Cs2AuHg (space group Amm2) by DFT-r2SCAN => magnetization M 0.00 μB per atom
Magnéli phase O9V5 (space group P-1) by HSE06, harmonic => harmonic ZPVE at the HSE06 level 76.0 meV per atom, phonon ω_min over cell-doubling q (HSE06, < 0 if imaginary) 83 cm^-1, highest phonon wavenumber from the HSE06 hybrid functional 908 cm^-1, HSE06 mean force constant of O 230 N/m, O-projected mean phonon frequency ⟨ω⟩ from HSE06 460 cm^-1
Cl4GdLi (space group I41/a), temperature: 300 by Boltzmann equation in the hybrid HSE06 (remark: without scattering by spins) => average lattice thermal conductivity at 300 K from the Boltzmann transport equation (HSE06) 1.43 W/(m K), κL along the lowest-κ direction at 300 K (HSE06, BTE) 1.38 W/(m K), max-to-min anisotropy ratio of the phonon thermal conductivity at 300 K from HSE06 BTE calculations 1.11
MgGeSb2 (space group I-42d) by strained cells' levels (r2SCAN, without spin-orbit coupling) => hole deformation potential 1.9 eV
HfPd6Sn (space group Fm-3m) by DFT-r2SCAN => bulk modulus 182 GPa
Nb2PdSe6 (space group C2/m) by r2SCAN+rVV10 => volumetric mass density 6.36 g/cm³, formation energy with respect to competing phases -4 meV per atom, atomisation energy per atom 4.61 eV per atom, density of states at the Fermi level 0.17 per eV per atom
Zn2OTe (space group I-42d) by DFT-r2SCAN => elastic shear modulus 31 GPa, Young modulus 84 GPa
Bi2O7Ru2 pyrochlore by DFT-r2SCAN => chroma 8, CIE L* 53, a* (redness/greenness) -4, CIELAB b* -7, minimum principal-axis plasma energy ħω_p,min 1.35 eV, ωp,mid/ωp,max (principal values) 1